Computed values

[r²SCAN] Zr₂Fe₂Al (Cmmm): formation energy from the elements = -0.17 eV atom⁻¹